First-principles data

| compound | symmetry | system | method | remark | result |
|---|---|---|---|---|---|
| Mo6Se8Sr | R-3 | point defect Cr_Mo, 1-in-12 replacement | GGA-PBEsol | - | density of states within about 0.4 eV of the Fermi energy 0.431 states/eV per atom |
| Au7In2MnSb2 | I4/mmm | neutral point defect Sb_In, 24-atom supercell | r²SCAN | not the ground state | average outward displacement of the defect's nearest neighbors 0.014 Å; largest displacement of a host atom 0.037 Å |
| GaGeMg4Pt2 | P-6m2 | (11-20) slab, 8.7 Å thick | GGA-PBEsol | - | density of states within about 0.2 eV of the Fermi energy 0.367 states/eV per atom |
| HfNiSi2Ta | C2/m | (010) slab, 3.8 Å thick | HSE | - | density of states within about 0.2 eV of the Fermi energy 0.244 states/eV per atom |
| PRbZn | P-6m2 | (11-20) slab, 8.1 Å thick | HISS+SOC | - | ionization potential 3.85 eV |
| Ni3V | - | (10-10) slab, film thickness ~8 Å | r²SCAN | - | density of states within about 0.2 eV of the Fermi energy 0.685 states/eV per atom |
| Cr5MnTa6 | Immm | (001) slab, 6.5 Å thick | r²SCAN+SOC | - | magnetic moment per atom 0.85 μB per atom |
| 3R-NbSe2 | R3m | point defect Ta_Nb, 8.33% Ta doping | r²SCAN+D3(BJ) | doubtful: the cells may differ in a second way, such as a distortion that only some of them made, so their differences needn't come from the stated change | density of states within about 0.4 eV of the Fermi energy 0.621 states/eV per atom |
| TiGeO4 | I-4m2 | (100) surface, 3.7 Å film | DFT-LDA | - | computed electronic band gap 3.31 eV |
| AuNb8 | I4/mmm | (101) slab, 9.5 Å thick | r²SCAN | - | computed electronic band gap 0.00 eV |
| BeTe3Zn2 | Imm2 | (100) slab, 4.2 Å thick | r²SCAN+rVV10 | - | ionization potential 5.71 eV |
| La4Se5Y | I4/mmm | (110) slab, 6.0 Å thick | HSE | - | electron work function 2.66 eV |